compound  space group  system  functional  remark  result
Sn₂Zn₂Sb₃As  No. 5  -  HSE06  -  calculated minimum direct energy gap 0.46 eV
SrNb6O16  Amm2  (010) surface  HSE06, as a correction to r2SCAN+rVV10  a learned potential puts a cut that couldn't be used 0.30 J/m² lower; the crystal distorts in a learned potential  ionization energy (HSE06) 7.09 eV; E_vac − E_CBM (HSE06, most stable face) 3.94 eV